Simulation summary

We ran GGA-PBEsol on In$_{5}$PAs$_{4}$ (R3m) and found that its E$_{f}$ is -0.19 eV atom⁻¹.
We ran GGA-PBEsol on the (010) surface of Fe3Ni (Cmmm) (5.8 Å film) and found that its average nearest-neighbor distance ⟨d$_{NN}$⟩ is 2.406 angstrom, its slab thickness between the outermost nuclei is 3.943 angstrom and its closest atom–atom distance is 2.359 angstrom.
When SnSi$_{3}$Ge$_{4}$ (P3m1) is calculated with r²SCAN (remark: doubtful), the electronic DOS in a window of about ±0.4 eV centered on the Fermi energy is 0.078 states/eV per atom.
When the (010) face of NbTiO$_{4}$ (Cmmm) (6.8 Å slab) is calculated with GGA-PBE, the electron work function is 4.15 eV.
We ran r²SCAN on the (010) face of Ga$_{3}$AsSb$_{2}$ (Imm2) (6.3 Å slab) and found that its γ$_{surf}$ is 0.62 J/m2.
We ran r²SCAN on Mg$_{5}$Zn$_{2}$O$_{7}$ (C2/m) and found that its hole conductivity effective mass (directional harmonic mean) is 1.578 m₀.
We ran GGA-PBE on the neutral N vacancy (site 2 of 4) in In$_{3}$GaN$_{4}$ (P3m1) (32 atoms per supercell, pure elements as reference) and found that its ΔE$_{f}$ is 1.22 eV.
When Ta$_{2}$Nb$_{4}$C$_{3}$ (C2/m) is calculated with PET-OMAD-S (machine-learned potential) (remark: without LO-TO splitting), the ω$_{max}$(Γ) is 662 1/cm.
When the (100) face of Fe$_{2}$SeTe (Pmmn) (5.8 Å slab) is calculated with GGA-PBEsol, the electronic DOS in a window of about ±0.2 eV centered on the Fermi energy is 0.998 states/eV per atom and the largest local magnetic moment (spin contribution) is 1.568 Bohr magnetons.
We ran r2SCAN+D3(BJ) on Sb incorporated on the In sublattice (6-fold site) in In$_{2}$GaSeS$_{3}$ (P3m1) (sublattice concentration 1/8) and found that its cell parameter a is 3.952 angstrom, its lattice parameter c is 12.89 angstrom, its average distance from the impurity site to the 6 nearest atoms is 2.758 angstrom and its volume change per atom is 1.046 %.
We ran PET-OMat-S (machine-learned potential) on WSiC$_{2}$ (R3m) and found that its polycrystalline shear modulus in the Voigt-Reuss-Hill approximation is 79.55 GPa, its aggregate Young's modulus Y (VRH) is 212.6 GPa, its C$_{11}$ is 336.9 GPa, its C$_{12}$ is 166.6 GPa, its C$_{13}$ is 121.1 GPa and its C$_{33}$ is 460.7 GPa.
When InGa (Pm-3m) is calculated with GGA-PBEsol, the cell volume per atom is 22.0 A^3/atom.
When the (100) face of rutile vanadium(IV) oxide (11.3 Å slab) is calculated with DFT-LDA, the electronic DOS in a window of about ±0.2 eV centered on the Fermi energy is 0.638 states/eV per atom.
We ran rev-vdW-DF2 on GaAlNAs (P3m1) and found that its electronic DOS in a window of about ±0.4 eV centered on the Fermi energy is 0.091 states/eV per atom.
When SiGe$_{7}$ (P$\bar{4}$3m) is calculated with DFT-LDA, the E$_{f}$ is 0.01 eV atom⁻¹.
We ran DFT-LDA on a (001)-oriented slab of yttrium monosulphide (approximately 11 Å thick) and found that its electronic DOS in a window of about ±0.2 eV centered on the Fermi energy is 0.516 states/eV per atom.
We ran GGA-PBEsol on the (100) surface of Ti2PtNiSi2 (Pmn21) (3.7 Å film) and found that its electronic DOS in a window of about ±0.2 eV centered on the Fermi energy is 0.883 states/eV per atom.
We ran GGA-PBE on the (001) face of C49 titanium disilicide (Cmcm) (7.2 Å slab) and found that its electron work function is 4.43 eV. In the lab, TiSi2 (Fddd) shows a work function of 3.95 eV.
When Sc$_{4}$AlInN$_{6}$ (Pm) is calculated with DFT-LDA (remark: doubtful), the average electron effective mass is 0.37 m₀.
We ran GGA-PBEsol on the (010) face of MoPt$_{2}$ (Immm) (3.9 Å slab) and found that its average nearest-neighbor distance ⟨d$_{NN}$⟩ is 2.633 angstrom, its slab thickness between the outermost nuclei is 2.674 angstrom and its closest atom–atom distance is 2.633 angstrom.
We ran DFT-LDA on the (010) surface of Ti2N2O (Cc) (10.2 Å film) (remark: doubtful: it includes the strain energy of another functional's geometry) and found that its γ$_{surf}$ is 1.62 J/m2.
We ran PET-OMat-S (machine-learned potential) on the (11$\bar{2}$0) face of CdZn$_{4}$Se$_{5}$ (R3m) (8.1 Å slab) and found that its γ$_{surf}$ is 0.26 J/m2.
When the (0001) face of W$_{4}$Cr (R$\bar{3}$m) (9.0 Å slab) is calculated with r2SCAN+rVV10, the electronic DOS in a window of about ±0.2 eV centered on the Fermi energy is 0.896 states/eV per atom.
When ZrTa$_{6}$C$_{7}$ (R$\bar{3}$m) is calculated with r²SCAN, the electronic DOS in a window of about ±0.4 eV centered on the Fermi energy is 0.280 states/eV per atom.
When TiSSe (P3m1) is calculated with GGA-PBE, the electronic DOS in a window of about ±0.2 eV centered on the Fermi energy is 0.248 states/eV per atom and the avg. Fermi velocity v$_{F}$ is 3.676 10⁵ m/s.
We ran TPSS on Ta2NbRu9 (Cmmm) (remark: doubtful: it includes the strain energy of another functional's geometry) and found that its E$_{f}$ is -0.16 eV atom⁻¹.
We ran mBJ on InGa$_{2}$As$_{3}$ (Pm) and found that its theoretical widest band gap in the vicinity of the Fermi level is 0.945 eV and its theoretical gap between the highest occupied and lowest unoccupied levels is 0.945 eV.
When Br incorporated on the S sublattice in ZrSnSSe$_{3}$ (P3m1) (sublattice concentration 1/4) is calculated with PBE+D3(BJ), the ΔE$_{sub}$ is 0.06 eV.
When neutral antisite Mg on the Sc sublattice in NaMg$_{4}$Sc (F$\bar{4}$3m) (24 atoms per supercell, pure elements as reference) is calculated with PET-MAD-S 1.6 (machine-learned potential), the ΔE$_{f}$ is -0.27 eV.
We ran LAK on HfZrO4 (I41/a) (remark: doubtful: it includes the strain energy of another functional's geometry) and found that its alloy formation enthalpy from the P42/nmc parent compounds HfO$_{2}$ and ZrO$_{2}$ is 1.205 meV atom⁻¹.
We ran r²SCAN on the (11-20) surface of Al3BiAsSb (P3m1) (6.4 Å film) and found that its average nearest-neighbor distance ⟨d$_{NN}$⟩ is 2.572 angstrom, its slab thickness between the outermost nuclei is 5.145 angstrom and its closest atom–atom distance is 2.422 angstrom.
We ran DFT-LDA on the (100) face of CoNiGeSi (P2$_{1}$) (4.5 Å slab) and found that its electronic DOS in a window of about ±0.2 eV centered on the Fermi energy is 0.734 states/eV per atom.